{"compound": "Na6TaNbO16 (sodium tantalum niobium oxide)", "space_group": "C2", "method": "LDA", "remark": "doubtful", "hole mass (harmonic mean over directions) [m_e]": 5.186}
{"compound": "Mg2SSe", "space_group": "P3m1", "system": "at 6 GPa", "method": "PBE", "hole mass (harmonic mean over directions) [m_e]": 0.665}